Calculated properties

monoclinic MgMnScS<sub>4</sub> (magnesium manganese scandium sulfide) (space group #15) was studied in r2SCAN, where its n-type DOS effective mass equals 1.3 m_0, its effective density of states in the conduction band at room temperature equals 3.8e+19 cm^-3, its E(next same-spin CB) − E(lowest CB) equals 1.40 eV, its hole effective mass equals 2.0 m_0, its hole DOS effective mass equals 3.9 m_0 and its valence-band effective DOS at room temperature equals 2e+20 cm^-3. Within r2SCAN, TlAg2GaS4 (space group I-4) is found to have an n-type DOS effective mass of 0.11 m_0, an effective density of states in the conduction band at room temperature of 9.5e+17 cm^-3, a spacing of the two lowest CBs of 2.69 eV, a hole effective mass of 1.1 m_0, a hole DOS effective mass of 1.8 m_0 and a valence-band effective DOS at room temperature of 6e+19 cm^-3. CeCrF5 (space group C2/c) was studied in r²SCAN+U, where its n-type DOS effective mass equals 12 m_0, its effective density of states in the conduction band at room temperature equals 1.1e+21 cm^-3, its E(next same-spin CB) − E(lowest CB) equals 0.00 eV, its energy offset to the CBM of the other spin channel equals 0.89 eV, its hole effective mass equals 16 m_0 and its hole DOS effective mass equals 12 m_0. Na3Tb2SbTe6 (space group C2/m) was studied in r²SCAN+rVV10, where its n-type DOS effective mass equals 2.2 m_0, its effective density of states in the conduction band at room temperature equals 8.4e+19 cm^-3, its spacing of the two lowest CBs equals 0.04 eV, its hole effective mass equals 0.98 m_0, its hole DOS effective mass equals 3.3 m_0 and its valence-band effective DOS at room temperature equals 1.5e+20 cm^-3. Within r2SCAN, RbO2 (space group Immm) is found to have an n-type DOS effective mass of 2.0 m_0, an effective density of states in the conduction band at room temperature of 7e+19 cm^-3, an energy offset to the CBM of the other spin channel of 3.90 eV, a hole effective mass of 3.9 m_0, a hole DOS effective mass of 3.0 m_0 and a valence-band effective DOS at room temperature of 1.3e+20 cm^-3. tetragonal Cs<sub>2</sub>SiIBr<sub>5</sub> (space group #107) was studied in r²SCAN+rVV10, where its n-type DOS effective mass equals 0.43 m_0, its effective density of states in the conduction band at room temperature equals 7e+18 cm^-3, its spacing of the two lowest CBs equals 3.60 eV, its hole effective mass equals 1.4 m_0, its hole DOS effective mass equals 2.7 m_0 and its valence-band effective DOS at room temperature equals 1.1e+20 cm^-3. Within r2SCAN, monoclinic Na<sub>2</sub>Ag<sub>3</sub>OsO<sub>6</sub> (sodium silver osmium oxide) (space group #12) is found to have an n-type DOS effective mass of 2.8 m_0, an effective density of states in the conduction band at room temperature of 1.2e+20 cm^-3, an E(next same-spin CB) − E(lowest CB) of 0.01 eV, a hole effective mass of 0.92 m_0, a hole DOS effective mass of 2.7 m_0 and a valence-band effective DOS at room temperature of 1.1e+20 cm^-3. Within r²SCAN+rVV10, triclinic C<sub>9</sub>H<sub>10</sub>O<sub>4</sub> (space group #1) is found to have an n-type DOS effective mass of 3.3 m_0, an effective density of states in the conduction band at room temperature of 1.5e+20 cm^-3, a spacing of the two lowest CBs of 0.77 eV, a hole effective mass of 4.7 m_0, a hole DOS effective mass of 7.6 m_0 and a valence-band effective DOS at room temperature of 5.2e+20 cm^-3. tetragonal gallium vanadate (GaVO<sub>4</sub>) (space group #82) was studied in r2SCAN, where its n-type DOS effective mass equals 2.2 m_0, its effective density of states in the conduction band at room temperature equals 7.9e+19 cm^-3, its spacing of the two lowest CBs equals 0.38 eV, its hole effective mass equals 9.2 m_0, its hole DOS effective mass equals 18 m_0 and its valence-band effective DOS at room temperature equals 2e+21 cm^-3. Within r²SCAN+U, Li2MnGe3O8 (space group R-3m) is found to have an n-type DOS effective mass of 0.40 m_0, an effective density of states in the conduction band at room temperature of 6.4e+18 cm^-3, an E(next same-spin CB) − E(lowest CB) of 1.17 eV, a hole effective mass of 25 m_0, a hole DOS effective mass of 23 m_0 and a valence-band effective DOS at room temperature of 2.7e+21 cm^-3. monoclinic RuC<sub>3</sub>O<sub>3</sub>Br<sub>2</sub> (space group #12) was studied in r²SCAN+rVV10, where its n-type DOS effective mass equals 7.5 m_0, its effective density of states in the conduction band at room temperature equals 5.2e+20 cm^-3, its spacing of the two lowest CBs equals 0.40 eV, its hole effective mass equals 6.5 m_0, its hole DOS effective mass equals 7.0 m_0 and its valence-band effective DOS at room temperature equals 4.7e+20 cm^-3. C2H8NBr (space group P21/m) was studied in r²SCAN+rVV10, where its n-type DOS effective mass equals 0.82 m_0, its effective density of states in the conduction band at room temperature equals 1.9e+19 cm^-3, its spacing of the two lowest CBs equals 0.80 eV, its hole effective mass equals 4.6 m_0, its hole DOS effective mass equals 8.1 m_0 and its valence-band effective DOS at room temperature equals 5.8e+20 cm^-3.